DFT results

Crystal; Space group; Case; Theory; Remark; ⁶⁹Ga isotropic hyperfine coupling [MHz]; ⁶⁹Ga anisotropic hyperfine parameter b (A∥ = a + 2b) [MHz]
GaN; -; nearest-neighbor Mn_Ga–Zn_Ga pair, charge 0, spin 3/2, about Cs symmetry, nucleus: Ga with 4 N at 1.93 to 1.97 Å, 3.17 Å from the atom with the most spin, mean of 2 alike; r²SCAN on HSE06 geometries; "the isotropic part lacks core polarization; in a test radical the isotropic part was over 25% off the all-electron value"; 36.5; 2.10
beta-Ga₂O₃; -; nearest-neighbor Li_Ga–Li_Ga pair, charge -1, spin 1/2, on the Ga site with 4 O at a mean 1.84 Å and the Ga site with 4 O at a mean 1.84 Å, about C2 symmetry, nucleus: Ga with 6 O at 1.94 to 2.10 Å, 1.94 Å from the atom with the most spin, mean of 2 alike; DD-PBE0 on HSE06 geometries; the isotropic part lacks core polarization; -48.4; 0.50
GaAs; -; point defect Ta_Ga, charge +1, spin 1/2, about D2d symmetry, nucleus: Ga with 4 As at 2.45 Å, 8.02 Å from the atom with the most spin, mean of 8 alike; PBEsol on HSE06 geometries; the isotropic part lacks core polarization; 6.47; 0.30
zinc-blende GaP; F-43m; Zr on Ga's site, charge -1, spin 1, about Td symmetry, nucleus: Ga with 4 P at 2.36 Å, 6.69 Å from the atom with the most spin, mean of 12 alike; HSE06; the isotropic part lacks core polarization; 3.59; 0.07
bixbyite In₂O₃; Ia-3; nearest-neighbor Ga_In–Oᵢ pair, charge +1, spin 1/2, on the In site with 6 O at a mean 2.19 Å, about C1 symmetry, nucleus: Ga with 6 O at 1.90 to 2.21 Å, part of the defect, 2.01 Å from the atom with the most spin; HSE06; the isotropic part lacks core polarization; -32.9; -0.69